Simulation summary

We ran DFT-PBEsol on Zn on Co's site next to a vacancy of Co in hcp Co in P63/mmc (in the lowest form on its migration path) and found that its local moment on the solute is -0.1 μB and its change in the total moment from the defect is -3.6 μB.